First-principles data

barium magnesium diphosphate (P21/c, No. 14), holes in the valence band by HSE06+SOC (remark: The holes are so heavy that they may hop rather than move in bands, which the calculation assumes) -> Seebeck coefficient at 300 K (doping 1e+18 per cm³) 747 μV/K, Seebeck coefficient at 300 K (doping 1e+19 per cm³) 549 μV/K, Seebeck coefficient at 300 K (doping 1e+20 per cm³) 350 μV/K, Seebeck coefficient at 300 K (doping 1e+21 per cm³) 150 μV/K
CuEuP (P63/mmc, No. 194) by DFT (r2SCAN) -> percent change of axes for 1 percent of volume (a) 0.26, percent change of axes for 1 percent of volume (c) 0.47
tristrontium tellurate (P21/c, No. 14) by DFT (r2SCAN) -> rms displacement along one axis at 0 K (Sr) 0.041 Å, rms displacement along one axis at 0 K (Te) 0.028 Å, rms displacement along one axis at 0 K (O) 0.061 Å
TlPr2 (Pmmn, No. 59) by DFT (r2SCAN) -> rms displacement at 298 K (Pr, a) 0.129 Å, rms displacement at 298 K (Pr, b) 0.119 Å, rms displacement at 298 K (Pr, c) 0.130 Å, rms displacement at 298 K (Tl, a) 0.114 Å, rms displacement at 298 K (Tl, b) 0.122 Å, rms displacement at 298 K (Tl, c) 0.114 Å
strontium tellurate (Pbcn, No. 60), at 600 K by DFT (r2SCAN) -> median free path (heat carriers) 8.2 nm, median speed (heat carriers) 2.1 km/s, median lifetime (heat carriers) 4.2 ps
KSnAsS5 (Pbam) by r²SCAN+rVV10 -> vibrational free energy (50 K) 36 meV/atom, vibrational free energy (100 K) 31 meV/atom, vibrational free energy (200 K) 12 meV/atom, vibrational free energy (298 K) -17 meV/atom, vibrational free energy (600 K) -149 meV/atom, vibrational free energy (1000 K) -383 meV/atom
HgPb2O2Cl2 (C2/m, No. 12) by r²SCAN and r²SCAN+rVV10 -> static dielectric constant 28.0
SnZrF6 (P2/c, No. 13), holes in the valence band by r²SCAN+SOC -> Seebeck coefficient at 600 K (doping 1e+18 per cm³) 686 μV/K, Seebeck coefficient at 600 K (doping 1e+19 per cm³) 489 μV/K, Seebeck coefficient at 600 K (doping 1e+20 per cm³) 297 μV/K, Seebeck coefficient at 600 K (doping 1e+21 per cm³) 138 μV/K
potassium tetratitanate (C2/m, No. 12), at 600 K by DFT (r2SCAN) -> frequency below which heat is carried (50%) 99 cm-1, frequency below which heat is carried (90%) 563 cm-1
rhombohedral moly disulfide, conduction-band electrons by r²SCAN+SOC (remark: The undoped crystal's own electrons and holes change the coefficient by 10 μV/K or more up to 10¹⁸ per cm³ at 900 K, and the second set's often at heavier doping and lower temperature too. Those values hang on the gap, and on giving electrons and holes the same relaxation time. r2SCAN usually makes a gap too narrow. HSE06 gives these bands a gap of 1.41 eV) -> Seebeck coefficient at 300 K (doping 1e+18 per cm³) -648 μV/K, Seebeck coefficient at 300 K (doping 1e+19 per cm³) -450 μV/K, Seebeck coefficient at 300 K (doping 1e+20 per cm³) -255 μV/K, Seebeck coefficient at 300 K (doping 1e+21 per cm³) -89 μV/K
C6H4BrCu2N5 (Cc, No. 9), conduction-band electrons by HSE06+SOC (remark: The electrons are so heavy that they may hop rather than move in bands, which the calculation assumes) -> Seebeck coefficient at 600 K (doping 1e+18 per cm³) -760 μV/K, Seebeck coefficient at 600 K (doping 1e+19 per cm³) -561 μV/K, Seebeck coefficient at 600 K (doping 1e+20 per cm³) -363 μV/K, Seebeck coefficient at 600 K (doping 1e+21 per cm³) -166 μV/K
MoBaON2 (C2221, No. 20), conduction-band electrons by r²SCAN+SOC (remark: The undoped crystal's own electrons and holes change the coefficient by 10 μV/K or more up to 10¹⁸ per cm³ at 900 K, and the second set's often at heavier doping and lower temperature too. Those values hang on the gap, and on giving electrons and holes the same relaxation time. r2SCAN usually makes a gap too narrow. HSE06 gives these bands a gap of 1.85 eV) -> Seebeck coefficient at 600 K (doping 1e+18 per cm³) -612 μV/K, Seebeck coefficient at 600 K (doping 1e+19 per cm³) -414 μV/K, Seebeck coefficient at 600 K (doping 1e+20 per cm³) -222 μV/K, Seebeck coefficient at 600 K (doping 1e+21 per cm³) -81 μV/K
rhodium diselenide (Pnma, No. 62) by DFT-PBEsol -> superconducting temperature at other mu star (0.10) 0.00 K, superconducting temperature at other mu star (0.16) 0.00 K
MgTiIrAl (F-43m), at 600 K by DFT (r2SCAN) -> lattice thermal conductivity 5.4 W/(m K), isotopically pure lattice thermal conductivity 5.4 W/(m K), lattice thermal conductivity in 100 nm grains 4.0 W/(m K), lattice thermal diffusivity 2.0 mm²/s, isochoric heat capacity 2.67 MJ/(m³ K), heat capacity weighted anharmonic linewidth percent of frequency 2.2
tungsten digermanide (Pnma, No. 62), Ge 3d core electrons, reference: germanium, in space group 227 by DFT (r2SCAN) -> binding energy from the Fermi level 29.08 eV, binding energy shift -0.28 eV, initial state part of the shift -0.13 eV, screening part of the shift -0.16 eV
ZrCuKS3 (Cmcm, No. 63) by DFT (r2SCAN) -> rms displacement along one axis at 0 K (K) 0.066 Å, rms displacement along one axis at 0 K (Cu) 0.050 Å, rms displacement along one axis at 0 K (Zr) 0.041 Å, rms displacement along one axis at 0 K (S) 0.050 Å